r2SCAN gives Ho(CO3)(OH) [P2_12_12_1, No. 19] a mh* (∥ a) of 1.4 m₀, a mh* (∥ b) of 5.7 m₀ and a c-axis hole effective mass of 15 m₀.
r²SCAN+U predicts that La2FeInO6 [P2_1/c, No. 14] has a ratio of bulk modulus to shear modulus of 2.35, a longitudinal sound velocity of 6.19 km s⁻¹, a vt of 3.23 km s⁻¹, a Debye sound velocity vD of 3.61 km s⁻¹, a characteristic Debye temperature Θ of 455 K and a glass limit of κ_lat of 1.3 W/(m·K).